{"formula": "a Si dangling bond (backed by three Si) near the interface of HfO2 on Si(001)", "case": "0.7 Å into the Si from interface 2, the lower (001) face of Si against HfO2, total charge 0, reaction: Si-Cl + H2O → Si-OH + HCl", "xc": "RPBE", "remark": "one path at one site in one model; an end point may not be fully relaxed; the path dips below its end; not checked against measurements", "final-state energy minus the summed energies of the separate neutral passivated site and gas-phase H2O molecule [eV]": 0.85}